{"compound": "isolated neutral Mn–Pb atom pair", "system": "lowest-lying state found, rV(r)/(Z_1Z_2) in atomic units", "method": "scalar-relativistic r2SCAN", "remark": "not checked against measurements; lacks spin-orbit coupling, which matters here", "screening function at an interatomic distance of 1.6 Å": 0.000844, "screening function at an interatomic distance of 1.8 Å": 0.000353, "screening function at an interatomic distance of 2 Å": 8.37e-05, "screening function at an interatomic distance of 2.2 Å": -5.89e-05, "screening function at an interatomic distance of 2.4 Å": -0.000130}
{"compound": "an isolated pair of neutral H and Zn atoms", "system": "lowest electronic state found, the interaction energy over the bare nuclei's repulsion", "method": "scalar-relativistic r2SCAN", "remark": "not checked against measurements", "screening function at an interatomic distance of 1.2 Å": 0.000534, "screening function at an interatomic distance of 1.3 Å": -0.00170, "screening function at an interatomic distance of 1.4 Å": -0.00316}
{"compound": "an isolated pair of neutral Si and I atoms", "system": "lowest electronic state found, the interaction energy over the bare nuclei's repulsion", "method": "scalar-relativistic r2SCAN", "remark": "not checked against measurements", "screening function at an interatomic distance of 1.2 Å": 0.00710, "screening function at an interatomic distance of 1.3 Å": 0.00528, "screening function at an interatomic distance of 1.4 Å": 0.00381, "screening function at an interatomic distance of 1.5 Å": 0.00263, "screening function at an interatomic distance of 1.6 Å": 0.00171, "screening function at an interatomic distance of 1.8 Å": 0.000455}
{"compound": "isolated neutral Sb–W atom pair", "system": "lowest-lying state found, rV(r)/(Z_1Z_2) in atomic units", "method": "scalar-relativistic r2SCAN", "remark": "not checked against measurements; lacks spin-orbit coupling, which matters here", "screening function at an interatomic distance of 1.8 Å": 0.000260, "screening function at an interatomic distance of 2 Å": 3.48e-05, "screening function at an interatomic distance of 2.2 Å": -7.33e-05, "screening function at an interatomic distance of 2.4 Å": -0.000116}
{"compound": "isolated neutral Mn–Pd atom pair", "system": "lowest-lying state found, rV(r)/(Z_1Z_2) in atomic units", "method": "scalar-relativistic r2SCAN", "remark": "not checked against measurements", "screening function at an interatomic distance of 0.6 Å": 0.0366, "screening function at an interatomic distance of 0.7 Å": 0.0233, "screening function at an interatomic distance of 0.8 Å": 0.0152, "screening function at an interatomic distance of 0.9 Å": 0.0102, "screening function at an interatomic distance of 1 Å": 0.00697, "screening function at an interatomic distance of 1.1 Å": 0.00473}
{"compound": "an isolated pair of neutral Ag and Re atoms", "system": "lowest electronic state found, the interaction energy over the bare nuclei's repulsion", "method": "scalar-relativistic r2SCAN", "remark": "not checked against measurements; lacks spin-orbit coupling, which matters here", "screening function at an interatomic distance of 1.1 Å": 0.00345, "screening function at an interatomic distance of 1.2 Å": 0.00239, "screening function at an interatomic distance of 1.3 Å": 0.00166, "screening function at an interatomic distance of 1.4 Å": 0.00117, "screening function at an interatomic distance of 1.5 Å": 0.000805, "screening function at an interatomic distance of 1.6 Å": 0.000553}
{"compound": "isolated neutral Cl–Cr atom pair", "system": "lowest-lying state found, rV(r)/(Z_1Z_2) in atomic units", "method": "scalar-relativistic r2SCAN", "remark": "not checked against measurements", "screening function at an interatomic distance of 0.2 Å": 0.267, "screening function at an interatomic distance of 0.25 Å": 0.213, "screening function at an interatomic distance of 0.3 Å": 0.168, "screening function at an interatomic distance of 0.35 Å": 0.133, "screening function at an interatomic distance of 0.4 Å": 0.107, "screening function at an interatomic distance of 0.45 Å": 0.0871}
{"compound": "an isolated pair of neutral Mn and Zn atoms", "system": "lowest electronic state found, the interaction energy over the bare nuclei's repulsion", "method": "scalar-relativistic r2SCAN", "remark": "not checked against measurements", "screening function at an interatomic distance of 0.25 Å": 0.186, "screening function at an interatomic distance of 0.3 Å": 0.144, "screening function at an interatomic distance of 0.35 Å": 0.115, "screening function at an interatomic distance of 0.4 Å": 0.0924, "screening function at an interatomic distance of 0.45 Å": 0.0715, "screening function at an interatomic distance of 0.5 Å": 0.0557}
{"compound": "isolated neutral Mg–Br atom pair", "system": "lowest-lying state found, rV(r)/(Z_1Z_2) in atomic units", "method": "scalar-relativistic r2SCAN", "remark": "not checked against measurements", "screening function at an interatomic distance of 1.2 Å": 0.00709, "screening function at an interatomic distance of 1.3 Å": 0.00521, "screening function at an interatomic distance of 1.4 Å": 0.00365, "screening function at an interatomic distance of 1.5 Å": 0.00239, "screening function at an interatomic distance of 1.6 Å": 0.00139, "screening function at an interatomic distance of 1.8 Å": 3.68e-05}
{"compound": "isolated neutral Co–Bi atom pair", "system": "lowest-lying state found, rV(r)/(Z_1Z_2) in atomic units", "method": "scalar-relativistic r2SCAN", "remark": "not checked against measurements; r2SCAN's free Co atom has a configuration that isn't the lowest in CCSD(T); lacks spin-orbit coupling, which matters here", "screening function at an interatomic distance of 1 Å": 0.00604, "screening function at an interatomic distance of 1.1 Å": 0.00425, "screening function at an interatomic distance of 1.2 Å": 0.00294, "screening function at an interatomic distance of 1.3 Å": 0.00204, "screening function at an interatomic distance of 1.4 Å": 0.00142, "screening function at an interatomic distance of 1.5 Å": 0.000965}
{"compound": "an isolated pair of neutral Ru and Te atoms", "system": "lowest electronic state found, the interaction energy over the bare nuclei's repulsion", "method": "scalar-relativistic r2SCAN", "remark": "not checked against measurements", "screening function at an interatomic distance of 1.4 Å": 0.00195, "screening function at an interatomic distance of 1.5 Å": 0.00130, "screening function at an interatomic distance of 1.6 Å": 0.000830, "screening function at an interatomic distance of 1.8 Å": 0.000265, "screening function at an interatomic distance of 2 Å": -4e-05, "screening function at an interatomic distance of 2.2 Å": -0.000184}
{"compound": "an isolated pair of neutral Ag and Ir atoms", "system": "lowest electronic state found, the interaction energy over the bare nuclei's repulsion", "method": "scalar-relativistic r2SCAN", "remark": "not checked against measurements; lacks spin-orbit coupling, which matters here", "screening function at an interatomic distance of 1.8 Å": 0.000207, "screening function at an interatomic distance of 2 Å": 3e-05, "screening function at an interatomic distance of 2.2 Å": -5.49e-05, "screening function at an interatomic distance of 2.4 Å": -9.04e-05}
{"compound": "isolated neutral Sr–Cs atom pair", "system": "lowest-lying state found, rV(r)/(Z_1Z_2) in atomic units", "method": "scalar-relativistic r2SCAN", "remark": "not checked against measurements", "screening function at an interatomic distance of 1.4 Å": 0.00330, "screening function at an interatomic distance of 1.5 Å": 0.00258, "screening function at an interatomic distance of 1.6 Å": 0.00200, "screening function at an interatomic distance of 1.8 Å": 0.00122, "screening function at an interatomic distance of 2 Å": 0.000762, "screening function at an interatomic distance of 2.2 Å": 0.000478}
{"compound": "isolated neutral Cl–La atom pair", "system": "lowest-lying state found, rV(r)/(Z_1Z_2) in atomic units", "method": "scalar-relativistic r2SCAN", "remark": "not checked against measurements", "screening function at an interatomic distance of 0.6 Å": 0.0405, "screening function at an interatomic distance of 0.7 Å": 0.0285, "screening function at an interatomic distance of 0.8 Å": 0.0210, "screening function at an interatomic distance of 0.9 Å": 0.0158}
{"compound": "isolated neutral Zn–I atom pair", "system": "lowest-lying state found, rV(r)/(Z_1Z_2) in atomic units", "method": "scalar-relativistic r2SCAN", "remark": "not checked against measurements", "screening function at an interatomic distance of 0.3 Å": 0.126, "screening function at an interatomic distance of 0.35 Å": 0.0988, "screening function at an interatomic distance of 0.4 Å": 0.0795, "screening function at an interatomic distance of 0.45 Å": 0.0633, "screening function at an interatomic distance of 0.5 Å": 0.0502, "screening function at an interatomic distance of 0.6 Å": 0.0332}
{"compound": "an isolated pair of neutral Zr and Sn atoms", "system": "lowest electronic state found, the interaction energy over the bare nuclei's repulsion", "method": "scalar-relativistic r2SCAN", "remark": "not checked against measurements; r2SCAN's free Zr atom has a configuration that isn't the lowest in CCSD(T)", "screening function at an interatomic distance of 1.8 Å": 0.000538, "screening function at an interatomic distance of 2 Å": 0.000174, "screening function at an interatomic distance of 2.2 Å": -2.65e-05, "screening function at an interatomic distance of 2.4 Å": -0.000127}
{"compound": "isolated neutral Ta–Au atom pair", "system": "lowest-lying state found, rV(r)/(Z_1Z_2) in atomic units", "method": "scalar-relativistic r2SCAN", "remark": "not checked against measurements; lacks spin-orbit coupling, which matters here", "screening function at an interatomic distance of 1.8 Å": 0.000108, "screening function at an interatomic distance of 2 Å": -5.56e-06, "screening function at an interatomic distance of 2.2 Å": -6.16e-05}
{"compound": "an isolated pair of neutral O and Zr atoms", "system": "lowest electronic state found, the interaction energy over the bare nuclei's repulsion", "method": "scalar-relativistic r2SCAN", "remark": "not checked against measurements", "screening function at an interatomic distance of 0.15 Å": 0.343, "screening function at an interatomic distance of 0.2 Å": 0.269, "screening function at an interatomic distance of 0.25 Å": 0.213, "screening function at an interatomic distance of 0.3 Å": 0.168, "screening function at an interatomic distance of 0.35 Å": 0.133, "screening function at an interatomic distance of 0.4 Å": 0.107}
{"compound": "isolated neutral Cl–Os atom pair", "system": "lowest-lying state found, rV(r)/(Z_1Z_2) in atomic units", "method": "scalar-relativistic r2SCAN", "remark": "not checked against measurements", "screening function at an interatomic distance of 0.3 Å": 0.121, "screening function at an interatomic distance of 0.35 Å": 0.0947, "screening function at an interatomic distance of 0.4 Å": 0.0749, "screening function at an interatomic distance of 0.45 Å": 0.0594, "screening function at an interatomic distance of 0.5 Å": 0.0474, "screening function at an interatomic distance of 0.6 Å": 0.0314}
{"compound": "isolated neutral As–Ba atom pair", "system": "lowest-lying state found, rV(r)/(Z_1Z_2) in atomic units", "method": "scalar-relativistic r2SCAN", "remark": "not checked against measurements", "screening function at an interatomic distance of 2.2 Å": -5.38e-05, "screening function at an interatomic distance of 2.4 Å": -0.000167}
{"compound": "an isolated pair of neutral P and Ge atoms", "system": "lowest electronic state found, the interaction energy over the bare nuclei's repulsion", "method": "scalar-relativistic r2SCAN", "remark": "not checked against measurements", "screening function at an interatomic distance of 0.5 Å": 0.0689, "screening function at an interatomic distance of 0.6 Å": 0.0466, "screening function at an interatomic distance of 0.7 Å": 0.0307, "screening function at an interatomic distance of 0.8 Å": 0.0209, "screening function at an interatomic distance of 0.9 Å": 0.0147, "screening function at an interatomic distance of 1 Å": 0.0105}
{"compound": "isolated neutral Cd–Hg atom pair", "system": "lowest-lying state found, rV(r)/(Z_1Z_2) in atomic units", "method": "scalar-relativistic r2SCAN", "remark": "not checked against measurements", "screening function at an interatomic distance of 0.4 Å": 0.0611, "screening function at an interatomic distance of 0.45 Å": 0.0480, "screening function at an interatomic distance of 0.5 Å": 0.0384, "screening function at an interatomic distance of 0.6 Å": 0.0257, "screening function at an interatomic distance of 0.7 Å": 0.0174, "screening function at an interatomic distance of 0.8 Å": 0.0118}
{"compound": "an isolated pair of neutral Nb and Pd atoms", "system": "lowest electronic state found, the interaction energy over the bare nuclei's repulsion", "method": "scalar-relativistic r2SCAN", "remark": "not checked against measurements", "screening function at an interatomic distance of 0.7 Å": 0.0238, "screening function at an interatomic distance of 0.8 Å": 0.0159, "screening function at an interatomic distance of 0.9 Å": 0.0105, "screening function at an interatomic distance of 1 Å": 0.00704, "screening function at an interatomic distance of 1.1 Å": 0.00473, "screening function at an interatomic distance of 1.2 Å": 0.00316}
{"compound": "isolated neutral N–Na atom pair", "system": "lowest-lying state found, rV(r)/(Z_1Z_2) in atomic units", "method": "scalar-relativistic r2SCAN", "remark": "not checked against measurements", "screening function at an interatomic distance of 0.07 Å": 0.634, "screening function at an interatomic distance of 0.1 Å": 0.538, "screening function at an interatomic distance of 0.125 Å": 0.472, "screening function at an interatomic distance of 0.15 Å": 0.417, "screening function at an interatomic distance of 0.2 Å": 0.336, "screening function at an interatomic distance of 0.25 Å": 0.277}
{"compound": "isolated neutral Ca–W atom pair", "system": "lowest-lying state found, rV(r)/(Z_1Z_2) in atomic units", "method": "scalar-relativistic r2SCAN", "remark": "not checked against measurements", "screening function at an interatomic distance of 0.7 Å": 0.0204, "screening function at an interatomic distance of 0.8 Å": 0.0139, "screening function at an interatomic distance of 0.9 Å": 0.00951}
{"compound": "an isolated pair of neutral Sb and Hf atoms", "system": "lowest electronic state found, the interaction energy over the bare nuclei's repulsion", "method": "scalar-relativistic r2SCAN", "remark": "not checked against measurements; lacks spin-orbit coupling, which matters here", "screening function at an interatomic distance of 1.8 Å": 0.000303, "screening function at an interatomic distance of 2 Å": 6.68e-05, "screening function at an interatomic distance of 2.2 Å": -6.02e-05, "screening function at an interatomic distance of 2.4 Å": -0.000116}
{"compound": "isolated neutral Ti–Lu atom pair", "system": "lowest-lying state found, rV(r)/(Z_1Z_2) in atomic units", "method": "scalar-relativistic r2SCAN", "remark": "not checked against measurements; r2SCAN's free Ti atom has a configuration that isn't the lowest in CCSD(T)", "screening function at an interatomic distance of 1 Å": 0.00564, "screening function at an interatomic distance of 1.1 Å": 0.00385, "screening function at an interatomic distance of 1.2 Å": 0.00264, "screening function at an interatomic distance of 1.3 Å": 0.00181, "screening function at an interatomic distance of 1.4 Å": 0.00121, "screening function at an interatomic distance of 1.5 Å": 0.000793}
{"compound": "an isolated pair of neutral Li and Co atoms", "system": "lowest electronic state found, the interaction energy over the bare nuclei's repulsion", "method": "scalar-relativistic r2SCAN", "remark": "not checked against measurements; r2SCAN's free Co atom has a configuration that isn't the lowest in CCSD(T)", "screening function at an interatomic distance of 1.8 Å": -0.00139, "screening function at an interatomic distance of 2 Å": -0.00240}
{"compound": "isolated neutral Ne–Mg atom pair", "system": "lowest-lying state found, rV(r)/(Z_1Z_2) in atomic units", "method": "scalar-relativistic r2SCAN", "remark": "not checked against measurements", "screening function at an interatomic distance of 2.4 Å": 0.000443, "screening function at an interatomic distance of 2.6 Å": 0.000311, "screening function at an interatomic distance of 2.8 Å": 0.000208, "screening function at an interatomic distance of 3 Å": 0.000132, "screening function at an interatomic distance of 3.25 Å": 6.84e-05}
{"compound": "isolated neutral Cs–Hg atom pair", "system": "lowest-lying state found, rV(r)/(Z_1Z_2) in atomic units", "method": "scalar-relativistic r2SCAN", "remark": "not checked against measurements", "screening function at an interatomic distance of 0.9 Å": 0.00834, "screening function at an interatomic distance of 1 Å": 0.00588, "screening function at an interatomic distance of 1.1 Å": 0.00415, "screening function at an interatomic distance of 1.2 Å": 0.00296, "screening function at an interatomic distance of 1.3 Å": 0.00214, "screening function at an interatomic distance of 1.4 Å": 0.00156}
{"compound": "isolated neutral Be–Os atom pair", "system": "lowest-lying state found, rV(r)/(Z_1Z_2) in atomic units", "method": "scalar-relativistic r2SCAN", "remark": "not checked against measurements; lacks spin-orbit coupling, which matters here", "screening function at an interatomic distance of 1.3 Å": 0.00222, "screening function at an interatomic distance of 1.4 Å": 0.00113, "screening function at an interatomic distance of 1.5 Å": 0.000340, "screening function at an interatomic distance of 1.6 Å": -0.000216, "screening function at an interatomic distance of 1.8 Å": -0.000846}
{"compound": "isolated neutral Hg–Pb atom pair", "system": "lowest-lying state found, rV(r)/(Z_1Z_2) in atomic units", "method": "scalar-relativistic r2SCAN", "remark": "not checked against measurements", "screening function at an interatomic distance of 1 Å": 0.00440, "screening function at an interatomic distance of 1.1 Å": 0.00313}